Computed values

According to LDA on r²SCAN+rVV10 geometries, a freestanding (100) film of orthorhombic TiO₂ (brookite, space group Pbca) with a thickness of 10 cation layers (Miller indices referred to a 9.2 × 5.4 × 5.1 Å cell, clean surface) (remark: not checked against measurements; these methods wrongly put other TiO2 phases below rutile) has an energy relative to the bulk rutile (P42/mnm) phase of 178.6 meV per cation and an energy of the crystal that it was cut from relative to the bulk rutile (P42/mnm) phase of -31.7 meV per cation.